First-principles data

When a V_O–F pair near the SiO2/Al0.25Ga0.75N heterointerface on the polar faces (1.0 Å into a-SiO2 from interface 1, where SiO2 meets the metal-polar (0001) face of Al0.25Ga0.75N) is calculated with DFT-r2SCAN (remark: one site in one model; one charge is only metastable; the same calculation in HSE06 missed its lab check), the (+1/0) charge transition level above the VBM of Al0.25Ga0.75N is 3.04 eV.